non-crystalline InGaZnO$_{4}$, O atom (bonded to 1 In and 2 Ga; 3.51 Å from the defect) at interstitial H (charge -1; as a hydroxyl; nearest metals Ga at 2.6 Å, Zn at 2.6 Å, Zn at 2.7 Å, In at 3.0 Å and Ga at 3.2 Å) by DFT-r2SCAN (remark: not checked against measurements; a learned potential made the glass; it may ionize in a larger cell; metals trap two of the electrons, and in HSE06 such forms are almost never as stable as charge +1; includes a lasting rearrangement of the glass; without the cell's charged background, about 0.2 eV higher per unit of positive charge; with the core hole its sign may differ) → O 1s binding energy shift without final-state effects, relative to the O average in the defect-free film 0.03 eV, O 1s binding energy shift in the initial-state approximation, relative to the same atom without the defect -0.03 eV